We ran r2SCAN+rVV10+SOC on trigonal ZrNbS₃Te (P3m1) and found that its electronic density of states near the Fermi level (within about 0.2 eV) is 0.546 states/eV per atom.
We ran rVV10 on 1T-ZrTe2 (P-3m1) and found that its electronic density of states near the Fermi level (within about 0.2 eV) is 0.318 states/eV per atom and its mean Fermi speed is 4.191 10⁵ m/s.
We ran rVV10 on MnFeSe2 (P-4m2) (remark: doubtful: the run may have ended in a false, metastable or unconverged electronic or spin state) and found that its electronic density of states near the Fermi level (within about 0.2 eV) is 0.714 states/eV per atom, its mean Fermi speed is 2.688 10⁵ m/s, its spin polarisation of the electronic states near the Fermi level is 16.29 %, its isotropic shear modulus μ (Hill approximation) is 23.69 GPa, its polycrystalline Young's modulus (Hill) is 61.60 GPa and its elastic stiffness coefficient c11 is 105.6 GPa.
When tetragonal Hf₂ZnCu (P4/mmm) is calculated with LDA+SOC, the electronic density of states near the Fermi level (within about 0.2 eV) is 1.120 states/eV per atom and the mean Fermi speed is 2.113 10⁵ m/s.
When orthorhombic Ta₅Zr (Cmmm) (on the lattice of Ta5Nb) is calculated with rev-vdW-DF2, the electronic density of states near the Fermi level (within about 0.2 eV) is 1.490 states/eV per atom.
We ran r2SCAN+SOC on TaMoGe2Si2 (C2/m) and found that its electronic density of states near the Fermi level (within about 0.2 eV) is 0.264 states/eV per atom.
When tetragonal HfScCu (P4/nmm) (on the lattice of HfTiCu) is calculated with r2SCAN (remark: doubtful: two programs disagree under PBEsol), the electronic density of states near the Fermi level (within about 0.2 eV) is 0.618 states/eV per atom, the largest single-site spin moment (m_max) is 0.434 μB, the Drude ħω_p (rms average over x, y and z) is 3.454 eV, the Drude plasma frequency for light polarized in the basal plane is 3.829 eV, the intraband plasma frequency ωp (E ∥ c) is 2.546 eV and the product of resistivity and electron mean free path, averaged over directions is 17.55 10⁻¹⁶ Ω m².
We ran AM05 on tetragonal SrAl₄ (I4/mmm) (on the lattice of SrMg4) and found that its electronic density of states near the Fermi level (within about 0.2 eV) is 0.581 states/eV per atom.